DFT results

We ran DFT (LDA) on FeB-type titanium monosilicide in Pnma (-3.6% uniaxial strain along [100], other dimensions held) and found that its density of states within about 0.2 eV of the Fermi level is 0.285 states/eV per atom, its energy relative to the unstrained cell is 15.52 meV/atom and its uniaxial stress, positive in tension is -9.647 GPa. We ran PET-OMat-S (machine-learned potential) on InAlSe3 in P6_3/mmc and found that its lowest optical phonon at the zone centre (negative if imaginary) is -91.79 cm⁻¹. When L12 La3In is calculated with DFT-PBE (remark: without LO-TO splitting), the highest zone-center phonon is 101 cm-1. When ordered Mg0.5Zn0.5Se in R3m (at 4.5 GPa) is calculated with DFT-PBEsol, the hole mass (harmonic mean over directions) is 0.312 m_e. When hexagonal delafossite ScCuO2 (+1.6% biaxial strain in the (0001) plane, other dimensions held) is calculated with DFT-PBE, the lowest optical phonon at the zone centre (negative if imaginary) is 54.53 cm⁻¹ and the mean electronic relative permittivity is 5.794. We ran DFT (LDA) on Li2NbSbO6 in R3 (on the lattice of Li2NbBiO6) and found that its calculated smallest direct gap is 3.065 eV. We ran DFT-PBE on Ga3Al3As2PSb3 in P31c and found that its energy relative to the P31m order with 67% unlike pairs is 1.039 meV/atom. We ran DFT-PBE on CoAgAl2 in P4/mmm (at 6 GPa) and found that its magnetic moment is 0.11 μB/atom. When BaZrSb6 in C2/m is calculated with DFT-PBE, the density of states within about 0.2 eV of the Fermi level is 0.309 states/eV per atom. When CaH2GeO4 in I-42d (at 6 GPa) is calculated with DFT-PBEsol, the volume is 9.6 Å³/atom. When W2MoSi6 in C222 (+1.5% biaxial strain in the (001) plane) is calculated with DFT (LDA), the energy relative to the unstrained cell is 7.764 meV/atom and the mean in-plane stress, positive in tension is 6.245 GPa. When Hf5Pt3Si8 in Pm is calculated with rev-vdW-DF2, the formation energy is -0.63 eV/atom.